Compound & Space group & System & Functional & Near-Fermi-level density of states (DOS, window half-width ≈ 0.4 eV) [states/eV per atom] \\
\hline
Zr$_{4}$C$_{3}$N & R$\bar{3}$m, No. 166 & Hf$_{\mathrm{Zr}}$ (next to 6 C), with 25% hafnium & PBE & 0.172 \\